First-principles data

Within r²SCAN with HSE06 band edges, a Nb_{Te} center in TeO3 [R-3c] (in equilibrium with the competing phases the host would decompose into) is found to have a formation energy with Fermi level at valence band top (charge 0) of 1.83 eV and a formation energy with Fermi level at valence band top (charge -1) of 3.04 eV.